First-principles data

Q: What does HSE06@PBE give for orthorhombic Au₂Na₄SbAs (Amm2) (-0.75% biaxial strain in the (100) plane)?
A: The calculated band gap is 0.72 eV.

Q: What does WC give for rhombohedral CdAgCa₄Li₂ (R3̄m)?
A: The calculated band gap is 0.00 eV.